formula & functional & remark & activation energy from the adsorbed reactant [eV] & apparent activation barrier, referenced to the gas-phase reactant [eV] \\
\hline
SiF2I2* dissociation to SiF2I* + I* on the CoSi2(110) surface exposing both Co and Si & r2SCAN+rVV10//rev-vdW-DF2 & the same calculation in rev-vdW-DF2 missed its lab check & 0.20 & -0.69 \\